Computed values

Formula  Symmetry  Case  Theory  Remark  Result
Li4TeSeO8  Amm2  -  GGA-PBEsol  -  effective mass of electrons 0.69 m₀
hexagonal TiSiC2  P63mc, No. 186  ε_[0001] = -3%, uniaxial  LAK  -  atomic volume 12 Å^3/atom
L10-ordered GaMn  -  under biaxial strain of +0.5% in the (001) plane  GGA-PBE  -  atomic volume 13 Å^3/atom
rhombohedral AlAg  R-3m, No. 166  under biaxial strain of +1.2% in the (0001) plane  EAM (force field)  doubtful: it relaxed to a cell whose proportions differ from the given one's by over 8%  strain energy 2.394 meV/atom; mean biaxial stress (tension positive) 1.837 GPa
trigonal Hg5MgSe3Te3  P3m1, No. 156  lattice parameters set to MgCd5Se3Te3 values  PET-OMat-S (machine-learned potential)  -  K0 41 GPa
cubic MnSb  F-43m, No. 216  -  SevenNet-l3i5 (machine-learned potential)  -  ΔE relative to P63/mmc 425.8 meV/atom
monoclinic Ga4Tl4SSe7  Pm, No. 6  under biaxial strain of +3% in the (001) plane  vdW-DF-C09  -  computed bandgap energy 0.0 eV
cubic AlLa3  Pm-3m, No. 221  -  GGA-PBEsol  -  electronic density of states near the Fermi level (within about 0.2 eV) 1.283 states/eV per atom; mean Fermi velocity ⟨vF⟩ 3.359 10⁵ m/s; VRH shear modulus G 22.82 GPa; isotropic Young's modulus in the Voigt–Reuss–Hill (VRH) scheme 58.26 GPa; second-order elastic constant C11 64.60 GPa; second-order elastic constant C12 32.87 GPa
rhombohedral Zr3HfN4  R-3m, No. 166  ε_[0001] = -1.5%, uniaxial  PET-OMat-S (machine-learned potential)  -  strain energy 2.222 meV/atom; applied uniaxial stress (σ > 0 for tension) -3.956 GPa
Lu4Ag2LiCuS8  Cm  -2.25% biaxial strain in the (001) plane  GGA-PBEsol  doubtful  strain energy 8.691 meV/atom
rhombohedral GaCuC2O6  R-3, No. 148  -  MACE-MPA-0 (machine-learned potential)  -  lowest Γ-point phonon frequency excluding acoustic modes (imaginary reported as negative) 84.89 cm⁻¹
MnMoAs2Cl2  Cm  -  rev-vdW-DF2  -  net spin moment 0.4 μB/atom